Within LDA (VWN), GeSb3 in R-3m (remark: doubtful: it includes the strain energy of another functional's geometry) is found to have an enthalpy of mixing ΔH_mix with respect to pure R-3m antimony and R-3m germanium of 29.43 meV atom⁻¹.
Te substituting for S (site 2 of 2) in CdHgS2 in Pmc21 (1 in 16) was studied in PBEsol, where its energy of substitution equals 0.52 eV.
Within rev-vdW-DF2, Ti3Nb3GeSi2 (10-10) in P-62m (5.9 Å thin film) is found to have a work function φ of 4.14 eV.
The (100) surface of UO3 in P212121 (10.4 Å film) was studied in r2SCAN+rVV10, where its surface energy per unit area equals 0.98 J m-2.
A (100) film of BaZn2InSn (about 9 Å thick (on the ordered crystal's own axes), with Tl for the outermost In) was studied in PBEsol, where its calculated band gap equals 0.00 eV.
Within r2SCAN, PtPd5As in P4/mmm is found to have a density of states N(E) averaged over approximately E_F ± 0.4 eV of 0.740 states/eV per atom.
The (001) surface of NaGaAs in C2/m (21.3 Å film) was studied in TASK, where its VBM depth below vacuum equals 2.35 eV.
Zr5Ru (100) in C2/m (10.2 Å thin film) was studied in PET-OMat-S (machine-learned potential), where its surface energy per unit area equals 1.38 J m-2.
Within HSE06, Mn2HfWO8 (010) in Cmmm (3.5 Å thin film) (remark: not the ground state) is found to have an average nearest-neighbour interatomic distance of 1.899 angstrom, a film thickness (nucleus to nucleus) of 2.530 angstrom and a shortest nearest-neighbor distance of 1.865 angstrom.
FeIr2Rh in I-4m2 was studied in PET-OMat-S (machine-learned potential), where its G_VRH equals 179.4 GPa, its VRH-averaged elastic modulus E equals 419.4 GPa, its elastic modulus C11 equals 364.4 GPa, its elastic modulus C12 equals 133.9 GPa, its elastic modulus C13 equals 125.0 GPa and its elastic modulus C33 equals 403.2 GPa.
Neutral Li in an interstitial position in LaOH in R-3m (24-atom host supercell) was studied in PBEsol+D3, where its net spin magnetisation per cell equals 1 Bohr magnetons and its largest single-site spin moment (m_max) equals 0.124 Bohr magnetons.
TiV2Mo in F-43m was studied in mBEEF, where its density of states N(E) averaged over approximately E_F ± 0.2 eV equals 1.772 states/eV per atom and its avg. Fermi velocity v_F equals 3.569 10⁵ m/s.
An Al atom occupying an In lattice site (site 5 of 5) in In5Ga3Se8 in P3m1 (substituted fraction x = 1/15) was studied in r2SCAN+D3(BJ), where its calculated largest eigenvalue gap in the neighborhood of the Fermi level equals 0.921 eV and its calculated energy of the lowest unoccupied state relative to the highest occupied state equals 0.921 eV.
Within PBEsol, a Sn atom occupying a Ta lattice site in TaW2Mo3 in P4/mmm (substituted fraction x = 1/4) is found to have an energy of substitution of 1.10 eV.
Within LDA, a Ta atom occupying a Se lattice site in β-gallium selenide (substituted fraction x = 1/16) (remark: doubtful: the moment doesn't fit the electron count, so bands are partly filled on this k-mesh) is found to have a net spin magnetisation per cell of 0.528 Bohr magnetons and a largest single-site spin moment (m_max) of 0.232 Bohr magnetons.
Within r2SCAN+rVV10, a nanosheet of WReS4 in Pmmn (3-layer slab) is found to have a calculated band gap of 0.00 eV.